{"compound": "Ba1 In2 Sr1", "space_group": "Fm3̄m, cubic", "method": "DFT (r2SCAN)", "absorption of a small sphere in water (400 to 700 nm) [μm²/μm³]": 30, "absorption of a small sphere in water (700 to 1350 nm) [μm²/μm³]": 7.6}
{"compound": "As1 Sc4 Si1 Te2", "space_group": "P2/m, monoclinic", "method": "DFT (r2SCAN)", "energy of formation [eV/atom]": -1.31}
{"compound": "Y6Ag2N", "space_group": "P21/c", "method": "DFT (r2SCAN)", "nearest neighbours (Y–N) [Å]": 2.41, "nearest neighbours (Y–Ag) [Å]": 2.86}
{"compound": "Au4 Ca3 Zn7", "space_group": "C2/m, monoclinic", "method": "DFT (r2SCAN)", "states at Fermi level with spin-orbit coupling [per eV per atom]": 0.38}
{"compound": "Cu1 Ni5", "space_group": "P4/mmm, tetragonal", "method": "DFT (r2SCAN)", "interband ε2 (3 eV)": 10, "interband ε2 (5 eV)": 3.6}
{"compound": "Ge2 Te3", "space_group": "R3̄m, rhombohedral", "method": "r2SCAN+rVV10", "band centre from the Fermi level (filled shells, Te 5p) [eV]": -2.70}
{"compound": "As1 Sb1 Sr4", "space_group": "P4/mmm, tetragonal", "method": "hybrid DFT (HSE06)", "computed band gap with spin-orbit coupling [eV]": 0.00}
{"compound": "C4 Co1 La3", "space_group": "C2/m, monoclinic", "method": "DFT (r2SCAN)", "shear modulus [GPa]": 33.9, "Young's modulus [GPa]": 91.3, "Poisson ratio": 0.35, "density [g/cm³]": 6.39, "hydrostatic bulk modulus [GPa]": 96.6, "universal anisotropy index": 5.5}
{"compound": "Ag1 Ba2 Pt2", "space_group": "Immm, orthorhombic", "method": "DFT (r2SCAN)", "states at Fermi level with spin-orbit coupling [per eV per atom]": 0.35}
{"compound": "Au1 Cs5 O2 Po1", "space_group": "P4/mmm, tetragonal", "method": "r2SCAN+rVV10", "nearest neighbours (Au–O) [Å]": 2.00, "nearest neighbours (Cs–O) [Å]": 2.87, "nearest neighbours (Cs–Po) [Å]": 4.00}
{"compound": "Ag1 Ca1 Tl1", "space_group": "P6̄m2, hexagonal", "method": "DFT (r2SCAN)", "field gradient Vzz (Tl) [×10²¹ V/m²]": 41.2, "field gradient's asymmetry (Tl)": 0.00}
{"compound": "Au9 Cu1 Mg2", "space_group": "P4/mmm, tetragonal", "method": "DFT (r2SCAN)", "reflectance (450 nm) [%]": 50, "reflectance (550 nm) [%]": 55, "reflectance (633 nm) [%]": 84, "reflectance (650 nm) [%]": 86}
{"compound": "Al4 Fe1 Y1", "space_group": "P2₁/m, monoclinic", "method": "DFT (r2SCAN)", "states at the Fermi level per eV per atom of its element (Y 4d)": 0.33, "states at the Fermi level per eV per atom of its element (Fe 3d)": 0.73, "states at the Fermi level per eV per atom of its element (Al 3p)": 0.16}
{"compound": "Cu1 Ge3 Y3", "space_group": "C2/m, monoclinic", "method": "DFT (r2SCAN)", "shear modulus [GPa]": 59.7, "Young's modulus [GPa]": 146, "Poisson ratio": 0.22, "density [g/cm³]": 6.21, "hydrostatic bulk modulus [GPa]": 88.0, "universal anisotropy index": 0.25}
{"compound": "P3 S2 Sb1 Sc6", "space_group": "C2/m, monoclinic", "method": "DFT (r2SCAN)", "electrons per atom (filled shells, Sc 3d)": 1.8, "band centre from the Fermi level (filled shells, Sc 3d) [eV]": -3.25, "electrons per atom (filled shells, Sb 5s)": 1.5, "band centre from the Fermi level (filled shells, Sb 5s) [eV]": -9.85, "electrons per atom (filled shells, Sb 5p)": 3.9, "band centre from the Fermi level (filled shells, Sb 5p) [eV]": -2.84}
{"compound": "O7 P2 Pu1", "space_group": "Pa3̄, cubic", "method": "r2SCAN+U", "energy above hull [meV/atom]": 23, "density [g/cm³]": 4.03, "experimental value": "density = 4.37 g/cm³ (cubic)"}
{"compound": "Al2 Ge1 Ru3", "space_group": "Cmmm, orthorhombic", "method": "DFT (r2SCAN)", "mean Bader basin volume (Ru) [Å³]": 19.3, "mean Bader basin volume (Al) [Å³]": 4.9, "mean Bader basin volume (Ge) [Å³]": 12.0}
{"compound": "Cs1 O2", "space_group": "C2/m, monoclinic", "method": "DFT (r2SCAN)", "elastic constant (C46) [GPa]": -4.7}
{"compound": "Cr2 Ga1 K1 O8", "space_group": "P3̄, trigonal", "method": "DFT (r2SCAN)", "volume [Å³/atom]": 14.2}
{"compound": "As3 Fe2 S1", "space_group": "Pm, monoclinic", "method": "DFT (r2SCAN)", "electrons per atom (filled shells, Fe 3d)": 6.9, "band centre from the Fermi level (filled shells, Fe 3d) [eV]": -1.85, "electrons per atom (filled shells, As 4s)": 1.7, "band centre from the Fermi level (filled shells, As 4s) [eV]": -11.05, "electrons per atom (filled shells, As 4p)": 3.4, "band centre from the Fermi level (filled shells, As 4p) [eV]": -3.63}
{"compound": "γ-Er₂Si₂O₇", "method": "DFT (r2SCAN)", "remark": "4f levels left out", "gap slope with pressure [meV/GPa]": 29.4, "computed gap slope with log volume [eV]": -4.43, "computed least direct gap slope with log volume [eV]": -4.48, "hydrostatic bulk modulus [GPa]": 151}
{"compound": "Pd6 Sb1 Ta1", "space_group": "P4/mmm, tetragonal", "method": "DFT (r2SCAN)", "bulk modulus [GPa]": 179}
{"compound": "Co1 Hf3 S6", "space_group": "R3̄, rhombohedral", "method": "DFT (r2SCAN)", "computed band gap with spin-orbit coupling [eV]": 0.00}
{"compound": "Cs3 H4 Rb1", "space_group": "I4/mmm, tetragonal", "method": "hybrid DFT (HSE06)", "computed band gap [eV]": 3.15}